Computed values

| Crystal | Space group | System | Theory | Remark | Unpaired electrons (charge +1) | Unpaired electrons (charge 0) |
|---|---|---|---|---|---|---|
| RbBe2P3O10 | C2/c | native Rb interstitial (Rb_i) | r2SCAN with HSE06 band edges | further charges may be stable | 0.00 | 1 |